{"compound": "β-Ga₂O₃", "system": "pair made of Ga-site Li and H in an interstitial position, charge +1, spin 1, on the Ga site with 4 O at a mean 1.84 Å, about Cs symmetry", "method": "DFT-HSE06", "sum of Ga atomic spin populations [electrons]": -0.04, "sum of H atomic spin populations [electrons]": 0.00, "sum of Li atomic spin populations [electrons]": -0.01, "sum of O atomic spin populations [electrons]": 2.05}